CoNi2Cu2 (R3m), at 10 GPa by EAM (force field) -> volume 10.7 Å3/atom
zirconium titanium vanadium nitride Zr₂Ti₂VN₅ (R3m) by revTPSS -> mean density of states in a window of roughly ±0.2 eV centred on EF 0.466 states/eV per atom
Ta3Nb4N7 (C2/m) by MACE-MPA-0 (machine-learned potential) -> formation energy from the elements -0.96 eV/atom
Al-Ga compound AlGa (P4/mmm) by r2SCAN -> volume 16.5 Å3/atom